Computed values

TiN(100) from a bare start, with 2.8 N per nm² substituted, each by 3 Cl, reaction N(surface) + 3/2 Cl2(g) → 3 Cl(surface) + 1/2 N2(g), simulation cell with a 0.71 nm² cross-section parallel to the surface by rev-vdW-DF2//r²SCAN+rVV10 (remark: not checked against measurements; a rebuilt layer, which a real surface needn't reach) -> mean differential reaction energy over the range from zero to this coverage -4.56 eV
AlN, C in an interstitial position, defect charge of +4 by r2SCAN -> average partial charge from Bader analysis of 3 nitrogen atoms 1.4 Å away from the defect center -1.88 e, average partial charge from Bader analysis of 3 aluminum atoms 2.2 Å away from the defect center 2.39 e, average partial charge from Bader analysis of 3 aluminum atoms 2.7 Å away from the defect center 2.40 e, average partial charge from Bader analysis of 3 nitrogen atoms 3.0 Å away from the defect center -2.38 e, average partial charge from Bader analysis of 3 nitrogen atoms 3.2 Å away from the defect center -2.38 e, average partial charge from Bader analysis of 2 aluminum atoms 3.9 Å away from the defect center 2.37 e